DFT results

- orthorhombic CsFeO₂ (cesium iron oxide) (Ima2, no. 46): a learned potential ΔE from this crystal to the lowest-energy alternative found by structure search (both optimized with a machine-learned interatomic potential) -4 meV atom⁻¹
- orthorhombic Eu₂Pd₅AuH (europium palladium gold hydride) (Pmmm, no. 47): a learned potential ΔE from this crystal to the lowest-energy alternative found by structure search (both optimized with a machine-learned interatomic potential) -27 meV atom⁻¹